Computed values

1. AlIn3O6 (Cm): mBJ electron effective mass 0.31 electron masses